{"compound": "amorphous 71.8SiO2–23.1La2O3–5.1Al2O3 (mol%)", "method": "r2SCAN+rVV10", "remark": "a learned potential made the glass", "isochoric specific heat capacity from harmonic phonons at 100 K [J/(g K)]": 0.205, "isochoric specific heat capacity from harmonic phonons at 150 K [J/(g K)]": 0.300, "isochoric specific heat capacity from harmonic phonons at 200 K [J/(g K)]": 0.376, "isochoric specific heat capacity from harmonic phonons at 250 K [J/(g K)]": 0.436, "isochoric specific heat capacity from harmonic phonons at 300 K [J/(g K)]": 0.485, "isochoric specific heat capacity from harmonic phonons at 400 K [J/(g K)]": 0.555}
{"compound": "Co73Ge13Zr9B5 metallic glass", "method": "r²SCAN", "remark": "a learned potential made the glass", "isochoric specific heat capacity from harmonic phonons at 500 K [J/(g K)]": 0.394, "isochoric specific heat capacity from harmonic phonons at 600 K [J/(g K)]": 0.398}
{"compound": "amorphous 70.1SiO2–19.5K2O–10.4Na2O (mol%)", "method": "r2SCAN+rVV10", "remark": "a learned potential made the glass; the cells have voids", "isochoric specific heat capacity from harmonic phonons at 500 K [J/(g K)]": 0.934, "isochoric specific heat capacity from harmonic phonons at 600 K [J/(g K)]": 0.980}
{"compound": "amorphous 73.7HfO2–21.1ZrO2–5.3Al2O3 (mol%)", "method": "r2SCAN+rVV10", "remark": "a learned potential made the glass", "isochoric specific heat capacity from harmonic phonons at 100 K [J/(g K)]": 0.125, "isochoric specific heat capacity from harmonic phonons at 150 K [J/(g K)]": 0.190, "isochoric specific heat capacity from harmonic phonons at 200 K [J/(g K)]": 0.242, "isochoric specific heat capacity from harmonic phonons at 250 K [J/(g K)]": 0.281, "isochoric specific heat capacity from harmonic phonons at 300 K [J/(g K)]": 0.310, "isochoric specific heat capacity from harmonic phonons at 400 K [J/(g K)]": 0.347}
{"compound": "a-In20Ga20O60", "method": "r2SCAN+rVV10", "remark": "a learned potential made the glass", "isochoric specific heat capacity from harmonic phonons at 500 K [J/(g K)]": 0.481, "isochoric specific heat capacity from harmonic phonons at 600 K [J/(g K)]": 0.497}
{"compound": "amorphous Si60B40 oxynitride with 48% N", "method": "r2SCAN+rVV10", "remark": "a learned potential made the glass", "isochoric specific heat capacity from harmonic phonons at 500 K [J/(g K)]": 1.05, "isochoric specific heat capacity from harmonic phonons at 600 K [J/(g K)]": 1.14}
{"compound": "amorphous 12.2Sc2O3–22Al2O3–65.8SiO2 (mol%)", "method": "r2SCAN+rVV10", "remark": "a learned potential made the glass", "isochoric specific heat capacity from harmonic phonons at 100 K [J/(g K)]": 0.254, "isochoric specific heat capacity from harmonic phonons at 150 K [J/(g K)]": 0.411, "isochoric specific heat capacity from harmonic phonons at 200 K [J/(g K)]": 0.543, "isochoric specific heat capacity from harmonic phonons at 250 K [J/(g K)]": 0.651, "isochoric specific heat capacity from harmonic phonons at 300 K [J/(g K)]": 0.738, "isochoric specific heat capacity from harmonic phonons at 400 K [J/(g K)]": 0.866}
{"compound": "W45B32Ta23 metallic glass", "method": "r²SCAN", "remark": "a learned potential made the glass", "isochoric specific heat capacity from harmonic phonons at 500 K [J/(g K)]": 0.181, "isochoric specific heat capacity from harmonic phonons at 600 K [J/(g K)]": 0.185}